Computed values

Task: estimate the PBEsol result for the (100) surface of Au2AgIn (I-4m2) (8.2 Å film).
Answer: surface energy 1.06 J m⁻²

Q: What does r2SCAN give for a Cs2InBiI6(10-10) slab (R-3) (5.1 Å thick film)?
A: The ionization potential is 5.13 eV.

Q: What does WC give for zinc-blende GaP (F-43m)?
A: The calculated maximum gap around the Fermi energy is 1.446 eV and the calculated HOMO-LUMO energy gap ΔE_HL is 1.446 eV.
Experimentally, it has a band gap of 2.24 eV (p-type).

Task: estimate the HSE06 result for a Ta3Ru(110) slab (Fm-3m) (4.5 Å thick film) (remark: doubtful: it includes the strain energy of another functional's geometry).
Answer: surface energy 2.64 J m⁻²

Task: estimate the r2SCAN+D3(BJ)-ATM result for CaLa2ZrO6 (P21/c).
Answer: electron effective mass m* 1.98 m_e

Task: estimate the HISS result for a La4YSn3(101) slab (I4/mcm) (11.1 Å thick film).
Answer: mean density of states in a window of roughly ±0.2 eV centred on E_F 0.745 states/eV per atom

Q: What does LDA give for In3Al2As4Sb (Imm2) (remark: doubtful: the gap is so narrow that the bands may be crossed or inverted)?
A: The calculated energy gap is 0.05 eV.

Task: estimate the PBEsol+DMFT result for a VS(11-20) slab (P-6m2) (10.9 Å thick film).
Answer: max. long-lived d moment (PM state) 1.900 μ_B and maximum short-time (τ = 0) d-shell moment 2.510 μ_B

Task: estimate the MACE-MPA-0 (machine-learned potential) result for a neutral Zn-on-Mg antisite (4-fold site) in Mg3ZnSn2O8 (Imm2) (28-atom cell, from the pure elements).
Answer: formation energy E_f 2.51 eV

Task: estimate the optB88-vdW result for Ba(Ti) in LiNbO3-type MgTiO3 (R3c) (on 1 of 14 sublattice sites).
Answer: total magnetic moment per cell 2 μ_B and largest single-site spin moment (m_max) 0.379 μ_B

Q: What does PBEsol give for Ca3InO (P63/mmc)?
A: The mean atomic volume is 23.2 A^3/atom.

Task: estimate the HSE06 result for a Ca2MnO4(010) slab (Pbam) (4.6 Å thick film).
Answer: largest single-site spin moment (m_max) 2.835 μ_B